{"formula": "monoclinic Al₂ZnS₄", "sg": "P2₁", "xc": "r2SCAN", "formation energy [eV atom⁻¹]": -1.08}
{"formula": "orthorhombic WSnZnO₆", "sg": "Pbcn", "xc": "r2SCANh", "formation energy [eV atom⁻¹]": -2.03}
{"formula": "orthorhombic GaNiO₃", "sg": "Pna2₁", "xc": "r2SCAN+U", "formation energy [eV atom⁻¹]": -1.51}
{"formula": "hexagonal Mg₃BaO₄", "sg": "P6₃/mmc", "xc": "r2SCAN", "formation energy [eV atom⁻¹]": -2.67}
{"formula": "monoclinic VRu₂O₇", "sg": "P2₁/c", "xc": "r2SCAN+rVV10", "formation energy [eV atom⁻¹]": -1.61}
{"formula": "hexagonal MoPtS₄", "sg": "P6₃/mmc", "xc": "r2SCAN+rVV10", "formation energy [eV atom⁻¹]": -0.63}
{"formula": "monoclinic GaCuCs₂I₆", "sg": "Pm", "xc": "r2SCAN+rVV10", "formation energy [eV atom⁻¹]": -0.97}
{"formula": "monoclinic WMnZn₂S₆", "sg": "Pc", "xc": "r2SCAN+rVV10", "formation energy [eV atom⁻¹]": -0.81}
{"formula": "WMo2N", "sg": "Pmma", "xc": "r2SCAN", "formation energy [eV atom⁻¹]": -0.21}
{"formula": "hexagonal Y₅C₃P", "sg": "P6₃/mmc", "xc": "r2SCAN", "formation energy [eV atom⁻¹]": -0.53}
{"formula": "monoclinic HfGaScO₅", "sg": "P2/m", "xc": "r2SCAN+rVV10", "formation energy [eV atom⁻¹]": -3.30}
{"formula": "Zr6SnSi2", "sg": "P21/m", "xc": "r2SCAN", "formation energy [eV atom⁻¹]": -0.68}